Calculated properties

* tetragonal ZnHg2S2Se (space group I-4m2): PBE formation energy -0.38 eV/atom
* monoclinic ZnCu7 (space group P2/m), uniaxially strained by -2% along [100]: PBEsol longest distance from Zn to its first shell of neighbours 2.575 Å, mean transverse strain 0.741 %